RPBE + transition-state theory with r2SCAN vibrations gives a vacant Al site in Al₂Lu (Fd-3m, No. 227) (remark: the same calculation in r2SCAN missed its lab check on diffusion in compounds) a log10(D_defect / cm² s⁻¹) at 300 °C of -8.2.
RPBE + transition-state theory with r2SCAN vibrations gives a vacant Lu site in LuSi (Cmcm, No. 63) (remark: the same calculation in r2SCAN missed its lab check on diffusion in compounds) a log10(D_defect,b / cm² s⁻¹) at 300 °C of -24.2.
r2SCAN + transition-state theory with r2SCAN vibrations gives Al on Lu's site paired with one Lu vacancy in Al3Lu (Pm-3m) (remark: this method missed its lab check on diffusion in compounds; a lower path may exist) a log10(D_defect / cm² s⁻¹) at 300 °C of -32.1.
PBEsol + transition-state theory with r2SCAN vibrations predicts that the Al vacancy on Ca-terminated C15 Al2Ca(111) (top atoms shifted to the lowest form found in the cut's own cell) (remark: the same calculation in r2SCAN missed its lab check on pure metals' adatoms; this form of the face wouldn't be stable in equilibrium) has a log10 D_defect (cm²/s) at 300 °C of -20.2, a log10 of the surface diffusion coefficient for mass transport times layer thickness, δD_s in cm³/s, at 100 °C for the stoichiometric crystal of -54.6, a log10 of the surface diffusion coefficient for mass transport times layer thickness, δD_s in cm³/s, at 300 °C for the stoichiometric crystal of -37.7 and a log10 of the surface diffusion coefficient for mass transport times layer thickness, δD_s in cm³/s, at 400 °C for the stoichiometric crystal of -33.0.